## Ba₃BiSn₂O₉ in P3̄m1
r²SCAN results
average Bader volume of Ba: 22.7 Å3
average Bader volume of Bi: 13.7 Å3
average Bader volume of Sn: 9.8 Å3
average Bader volume of O: 13.7 Å3

## BaY₂NiO₅ in Immm
r2SCAN+U results
bulk modulus: 144 GPa

## GaTiSe3 in Pnma
r2SCAN+rVV10 results
volume: 24.3 Å³ per atom

## Sc2Ni2Al in C2/c
r²SCAN results
imaginary dielectric function ε_2 (interband only) at 3 eV: 13
imaginary dielectric function ε_2 (interband only) at 5 eV: 7.7

## Mg₁₄GaSn in P4/mmm
r²SCAN results
average QTAIM charge of Mg: 0.51 e
average QTAIM charge of Ga: -3.56 e
average QTAIM charge of Sn: -3.52 e

## Sc₃Pd₄In₄ in Immm
r²SCAN results
principal EFG component V_zz at the In site: -11.2 ×10²¹ V/m²
EFG asymmetry parameter η at the In site: 0.65
unsigned quadrupole coupling constant (QCC) of In: 209 MHz
highest ν_NQR(In): 33.6 MHz

## SrGaSn₂ in C2/c
r²SCAN results
resistivity–mean free path product along the worst axis: 29.0 ×10⁻¹⁶ Ω m²

## KNa2TiF6 in P1
r2SCAN+U results
volume: 14.8 Å³ per atom